First-principles data

Calculations on Mn migration by the vacancy mechanism in TiSi2 [Cmcm] (on Ti's site, paired with a vacancy of Ti, axes a < c < b) with optB86b-vdW on r2SCAN geometries (remark: not checked against measurements; an upper bound; activation energies built on it missed their lab check) yield an Em along [100] of 4.27 eV, an upper-bound migration barrier for diffusion in the (010) plane of 4.77 eV, an Em (3D), upper bound of 6.46 eV and a highest saddle-point energy for solute jumps, relative to the most stable solute–vacancy pair of 3.17 eV.

Calculations on a C atom (bonded to H and 2 C; one of 4 alike) of intact adsorbed benzotriazole on clean (-111) face of HfO2 in the monoclinic phase (adsorbed at a surface density of 0.76 × 10¹⁴ per cm²) with r2SCAN ΔSCF on r2SCAN+rVV10 geometries (remark: not checked against measurements; at best metastable, as a reacted form is lower) yield an initial-state part of the C 1s shift (relative to C bonded to H and 2 C in gaseous benzotriazole, a mean over 4 such atoms) of 1.41 eV.

With r2SCAN ΔSCF, we obtain for a Ga atom (neighbours O at 1.82, 1.83, 1.83 and 1.89 Å; nearest metal Ga at 3.31 Å; 2.41 Å from the defect) at interstitial H (charge +1; as a hydroxyl; nearest metals Ga at 2.4 Å, Ga at 2.5 Å, Ga at 3.2 Å, Ga at 3.2 Å and In at 3.5 Å) in a-In–Ga–Zn–O with cation ratio In:Ga:Zn = 2:3:1 (remark: not checked against measurements; a learned potential made the glass; includes a lasting rearrangement of the glass; without the cell's charged background, about 0.2 eV higher per unit of positive charge) a XPS chemical shift ΔEb of the Ga 2p level relative to its mean in the defect-free film of 0.09 eV.

With DD-RSH-CAM, we obtain for Au on Sc's site in ScAl7N8 [Cm] (an ordered alloy) (remark: a further charge may be stable) a minimum stable charge state of -2 e.

Calculations on an O vacancy with added F near the interface of SiO2 on the polar faces of 4H-SiC (2.6 Å into the amorphous SiO2 from interface 1, the Si face, (0001), of 4H-SiC against SiO2) with r2SCAN meta-GGA (remark: one site in one model; the passivant doesn't stay bonded at the defect; not checked against measurements) yield an energy cost of removing the bound F as a free atom with EF at the conduction band edge of 4H-SiC of 5.73 eV.

Calculations on the aqueous conversion of [Ba(C3H2O4)(OH)(H2O)5]⁻ (distorted capped trigonal prismatic, singlet, ligand bound by 1 carboxyl O) to [Ba(C3H2O4)(OH)(H2O)3]⁻ (pentagonal bipyramidal, singlet, ligand bound by 3 carboxyl O) (balanced by liquid water; ligand, in any protonation state: malonate) with LC-ωPBE-D3(BJ)/SMD//B3LYP-D4 with no outer waters (remark: not checked against measurements) yield a standard Gibbs energy change at 25 °C of -9.0 kJ mol⁻¹.

Calculations on breakdown of Mo(PF3)6* into Mo(PF3)5* and PF3* on an Mo(110) surface carrying a preadsorbed O layer of 6.8 atoms per nm² (supercell area of 1.75 nm²) with optB88-vdW//rev-vdW-DF2 (remark: this method puts whole depositions too far uphill; a bond is so stretched that an adsorbate may be little more than its pieces) yield a ΔE_rxn (species adsorbed separately) of -0.55 eV.

With optB88-vdW//rev-vdW-DF2, we obtain for EtCpH adsorbed on Ni/Si-terminated NiSi(111) precovered with 1.9 (EtCp) per nm² (1.54 nm² cell, EtCpH: 1-ethylcyclopentadiene) (remark: the same calculation in rev-vdW-DF2 missed its lab check on clean surfaces; the clean surface's cell may differ in width) a ΔE_ads relative to the clean surface (positive = weaker adsorption) of 0.19 eV.

Calculations on an O atom (bonded to C and Si; one of 3 alike) of intact adsorbed (3-aminopropyl)triethoxysilane on amorphous SiO2 with 4.1 F per nm² (coverage 0.69 per nm²) with r2SCAN on r2SCAN+rVV10 geometries (remark: one small patch, and a learned potential made the glass; the surface is metastable, as it has a lower form) yield a Bader effective charge of oxygen in the ground state of -1.40 e, a final-state Bader charge of O, including the core-hole charge of -0.79 e, a Bader electrons gained by the adsorbate upon core-hole creation (overestimates the charge transfer) of 0.05 and a spread of the O 1s initial-state shifts across like atoms (highest minus lowest) of 0.26 eV.

Calculations on an O atom (bonded to 3 Ga; 3.41 Å from the defect) at interstitial H (charge -1; as a hydroxyl; nearest metals Ga at 2.3 Å, Ga at 2.5 Å, Ga at 2.6 Å, Ga at 2.7 Å and Ga at 2.7 Å) in amorphous ternary oxide containing indium and gallium in a mole ratio of 1 to 5 with r2SCAN meta-GGA (remark: such values missed their lab check; a learned potential made the glass; metals trap two of the electrons, and in HSE06 such forms are almost never as stable as charge +1; includes a lasting rearrangement of the glass) yield a ¹⁷O quadrupole coupling C_Q (eQV_zz/h) of 5.12 MHz and an asymmetry parameter of the nuclear quadrupole interaction of 0.29.

With rev-vdW-DF2//r2SCAN+rVV10, we obtain for the etch step (*Si)(*SiH)Si(OH)2 + H2O(g) + NH3(g) → (*SiH)Si(OH)3 + *SiH + NH3(g) (H2O breaking the Si-Si back bond, with NH3 as the proton's relay; once the site has reacted with 1 H2O) on hydrogen-terminated silicon (110) with one Si-H bond per top-layer atom (cell area 1.25 nm²) (remark: r2SCAN+rVV10 missed its lab check on barriers; the saddle covers only part of the step) a ΔE‡ relative to the adsorbed reactants of 0.54 eV, an E(TS) − E(separated reactants) of -0.47 eV and a reverse barrier from the adsorbed products of 1.09 eV.

With DFT-LDA, we obtain for an α-In2Se3-type monolayer of GaInSeTe2 with Te-Ga-Se-In-Te stacking from the bottom (optimized from a polar initial structure, lower metal tetrahedrally and upper metal octahedrally coordinated) (remark: not checked against measurements) a valence band edge Ev relative to the vacuum above the top surface of -5.442 eV and an EC − E_vac,top of -5.072 eV.